DFT results

r²SCAN + one-dimensional multiphonon theory with HSE06 coupling predicts that the point defect As$_{\mathrm{O}}$ in low quartz (silica) (spin state with total moment 0 μB for defect charge +1 and 1 μB for defect charge 0) (remark: the spin is unsure; a lower state was found; such values missed their lab check badly, and real capture can be far faster) has a direct nonradiative multiphonon hole capture cross section at T = 300 K, initial charge state 0 of 3.7e-18 cm².
ωB97M-V//PBE0-D3(BJ) predicts that the gas-phase reaction Si(iPr)(NMe2)3 → SiH(NMe2)3 + propene (remark: not checked against measurements) has a one-step activation enthalpy at 298 K of 356.7 kJ/mol, a ΔG^‡ for one step at 298 K, 1 bar of 360 kJ/mol, a ΔG^‡ for one step at 500 K, 1 bar of 362 kJ/mol and a ΔG^‡ for one step at 700 K, 1 bar of 365 kJ/mol.
PBE0-D3(BJ)/SMD//B3LYP-D4 predicts that the aqueous cleavage of the Sn-O bond of Sn(CH3)(OH)2-OSn(OH)2CH3 (a cluster model of a tin-oxo resist) by OH⁻ (hydrolytic pathway, 1 M etchant, 3 added explicit waters) (remark: this method missed its lab check; rough, as its top isn't a saddle; the metal has fewer neighbors than in many solids, so may react far more easily than its film; the metal may hold too few waters; ωB97M-V's barriers on metals are below measured ones; forms with a further bridge, which can be much lower, were left out) has a Gibbs free energy of activation ΔG‡ at 25 °C for the greatest climb from the reactants or any previously reached minimum of 27.2 kJ/mol and a log10 of the reaction rate per bond in 1/s from the Eyring equation at 25 °C with 1 M etchant of 8.0.
HSE06 ΔSCF on r²SCAN+rVV10 geometries gives a C atom (bonded to 3 H and C) of intact adsorbed HexSH on OH-terminated amorphous HfO$_{2}$ (6.7 OH nm⁻²) (surface coverage 0.84 nm⁻²) (remark: its lab check passed, but had no case like this; one small patch, and a learned potential made the glass) a C 1s core-level binding energy (CLBE, from the surface's pre-adsorption vacuum level, aligned to one measured peak) of 289.13 eV.